Simulation summary

PBEsol gives Pd7AuNi4Zn4 (Immm) (close pair) a shortest distance between the two Au atoms of 3.737 Å.
r2SCAN gives Ca9Mg9Pd16Au2Si18 (C2/m) (far pair) a shortest distance between the two Au atoms of 4.653 Å.
r2SCAN predicts that Pt16Au2Ag9 (Imm2) (close pair) has a shortest distance between the two Au atoms of 2.787 Å.
r2SCAN gives Mg4Pd9AuP4 (Cmmm) (middle pair) a shortest distance between the two Au atoms of 4.048 Å.
r2SCAN gives Ir13AuRh2 (C2) (far pair) a shortest distance between the two Au atoms of 4.717 Å.